Simulation summary

La3Mg2Sn4 (space group C2/m); r2SCAN; N(E_F) 0.42 per eV per atom